Simulation summary

Ga2Te5 (digallium pentatelluride) (C2/m, #12), gap: own, wavelength: 589, thickness: 500 by r2SCAN+rVV10 → computed height of the onset of absorption above the band gap 0.40 eV, computed Kane energy of the transition across the least direct gap 0.11 eV, refractive index at 589 nm 4.74, birefringence at 589 nm 1.904
NaZnSb (P4/nmm), (001) surface by DFT (r2SCAN) → surface energy 0.2 J/m²